formula	case	functional	remark	lattice constant along the metal-oxygen chain axis [Å]	lattice constant along the halogen-bridged axis [Å]	thickness between its outer atomic planes [Å]	metal dimerization (long minus short metal-metal distance across the halogen bridges) [Å]	in-plane 2D polarization [pC/m]	effective charge of a metal atom over its polar displacement [e]
monolayer NbOBr$_2$ (NbOI$_2$ type)	at +4% strain along the metal-oxygen chain axis with the other axis held, relaxed from a polar start	DFT (LDA)	not checked against measurements	3.966	6.903	4.12	0.940	200	9.1
monolayer NbOCl$_2$ (NbOI$_2$ type)	at +1% biaxial strain, relaxed from a polar start	DFT (r2SCAN)	not checked against measurements	3.920	6.780	3.88	0.865	184	9.3